DFT results

Task: estimate the HSE06 on r²SCAN geometries result for an In atom (neighbours O at 2.08, 2.10, 2.11 and 2.38 Å; nearest metal Ga at 3.04 Å; 1.92 Å from the defect) at an O vacancy (charge +1; the missing O was bonded to 1 In and 1 Ga; nearest metals Ga at 1.9 Å, In at 1.9 Å, In at 3.2 Å, Zn at 3.5 Å and Zn at 3.9 Å) in low-density amorphous structure of InGaZnO$_{4}$ at 4.75 grams per cubic centimetre (remark: not checked against measurements; a learned potential made the glass; this method's Ga and In couplings were 30 to 70% too small in two measured radicals; the isotropic part lacks core polarization; this form is never the stable one in HSE06).
Answer: isotropic ¹¹⁵In hyperfine coupling 1646 MHz, principal ¹¹⁵In hyperfine value (smallest in size) 1567 MHz, principal ¹¹⁵In hyperfine value (middle in size) 1571 MHz and principal ¹¹⁵In hyperfine value (largest in size) 1801 MHz